Task: estimate the DFT-r2SCAN result for Sr₂LaCu₂GaO₇ in Ima2.
Answer: avg. Bader vol. (Sr) 16.4 Å3, avg. Bader vol. (La) 17.1 Å3, avg. Bader vol. (Cu) 10.1 Å3, avg. Bader vol. (Ga) 9.6 Å3 and avg. Bader vol. (O) 13.6 Å3

Q: What does DFT-r2SCAN give for CaFeRhGe₂ in I4̄m2?
A: The avg. Bader vol. (Ca) is 13.3 Å3, the avg. Bader vol. (Fe) is 13.6 Å3, the avg. Bader vol. (Rh) is 20.3 Å3 and the avg. Bader vol. (Ge) is 20.1 Å3.